Computed values

Formula & System & Theory & Remark & W 4f7/2 binding energy (referenced to the Fermi level, calibrated to one measured line) [eV] & W 4f7/2 binding energy shift relative to the substrate peak [eV] & Initial-state contribution to the W 4f7/2 core-level shift relative to the substrate peak [eV] & Final-state relaxation term in BE(W 4f7/2) − BE(substrate W 4f7/2) [eV] \\
\hline
adsorbate-free W (110) facet & surface W atom (bonded to 10 W, and to Co of the adsorbate; level with the adsorbate-free surface's top heavy atom; one of 3 alike) beside the adsorbed product of the step Co(C5H5)(CO)* → Co(C5H5)* + CO* (earlier: CoCp(CO)2 dissociates at its bond to CO), coverage 0.88 per nm² & r2SCAN ΔSCF on r2SCAN+rVV10 geometries & its lab check passed, but had no case like this; the product may have lower forms & 31.18 & -0.21 & -0.04 & -0.17 \\